## BaPbSn2O6 [P4/mmm]
GGA-PBEsol results
mean electron effective mass: 0.23 electron masses

## Chevrel phase InMo6S8, ε_biax = -2.25% in the (0001) plane
GGA-PBEsol results
calculated band gap: 0.00 eV

## HfTi3Ge2Si6 [P2]
GGA-PBE results
lattice constant a: 4.927 Å
lattice constant b: 8.461 Å
lattice constant c: 5.019 Å
density: 5.790 g/cm³
mean distance to the nearest neighbour: 2.596 Å
β of the conventional cell: 119.3 °

## rhombohedral NbTiCN [No. 160]
GGA-PBE results
density of states within about 0.2 eV of the Fermi level: 0.339 states/eV per atom
mean Fermi velocity: 6.372 10⁵ m/s

## Ni3Pd [Pmm2]
EAM (force field) results
volume: 12.1 Å³ per atom

## cubic Si3C5 [No. 215]
GFN1-xTB (tight binding) results
volume: 9.7 Å³ per atom

## trigonal GaAl5N6 [No. 157], uniaxial strain ε = -3% along [0001]
GGA-PBEsol results
lattice constant a: 5.446 Å
lattice constant c: 4.874 Å
density: 3.828 g/cm³
mean distance to the nearest neighbour: 1.887 Å
shortest distance from Al to its first shell of neighbours: 1.880 Å
longest distance from Al to its first shell of neighbours: 1.892 Å

## tetragonal MoW3O12 [No. 123]
mBJ results
calculated smallest direct gap: 1.115 eV

## W3S4Se2, nanosheet
HSE06@PBE results
calculated smallest direct gap: 2.451 eV

## SnCuO2 [P4mm], at 4 GPa
revPBE+D3(BJ) results
calculated band gap: 0.00 eV

## orthorhombic GeSi3O8 [No. 47]
GGA-PBEsol results
density: 4.782 g/cm³
mean distance to the nearest neighbour: 1.785 Å

## hexagonal InN [No. 194]
LDA results
shear modulus (Hill average): 43.94 GPa
Young's modulus (Hill average): 121.6 GPa
energy relative to the wurtzite structure: 316.9 meV/atom
Poisson's ratio (Hill average): 0.383